With TPSS, we obtain for a sheet of In2Ga2S3Se (remark: doubtful) a hole conductivity effective mass (directional harmonic mean) of 3.559 m₀.
Calculations on WCa2O3F4 in Cc, No. 9 with LDA (remark: doubtful) yield a hole conductivity effective mass (directional harmonic mean) of 7.001 m₀.
With r2SCAN, we obtain for AcCdAsO in P4/nmm a hole conductivity effective mass (directional harmonic mean) of 0.313 m₀.
Calculations on a 2D form of zinc telluride (ZnTe) in R-3m, No. 166 (3-layer slab) with rSCAN yield a hole conductivity effective mass (directional harmonic mean) of 0.237 m₀.
Calculations on ZrBi3Na3S8 in R-3m, No. 166 with HSE06 yield a hole conductivity effective mass (directional harmonic mean) of 0.494 m₀.
Calculations on Ag2SrS2 in P-3m1, No. 164 with r2SCAN yield a hole conductivity effective mass (directional harmonic mean) of 0.446 m₀.
Calculations on ordered In0.6Al0.2Ga0.2P in C2221, No. 20 with LDA yield a hole conductivity effective mass (directional harmonic mean) of 0.178 m₀.
With PBEsol, we obtain for ordered Cs0.75Rb0.25BaAs0.5Sb0.5 in I4mm, No. 107 (remark: doubtful: two programs disagree under PBEsol) a hole conductivity effective mass (directional harmonic mean) of 0.919 m₀.
Calculations on K2SiAsP in Ima2, No. 46 with revTPSS yield a hole conductivity effective mass (directional harmonic mean) of 0.925 m₀.
Calculations on SrSbAsO6 in P312, No. 149 with PBEsol+D3(BJ) (remark: doubtful) yield a hole conductivity effective mass (directional harmonic mean) of 4.312 m₀.
Calculations on a sheet of Janus SnSSe in P3m1 (2 layers) with rev-vdW-DF2 yield a hole conductivity effective mass (directional harmonic mean) of 0.403 m₀.
With r2SCAN, we obtain for Sb2OSSe in C2/m, No. 12 a hole conductivity effective mass (directional harmonic mean) of 0.899 m₀.